Computed values

NH₂(ads) → NH(ads) + H(ads) on IrAl(110) with mixed Al/Ir termination
functional: rev-vdW-DF2
remark: not checked against measurements
energy change of the surface reaction, each species adsorbed on its own: -0.21 eV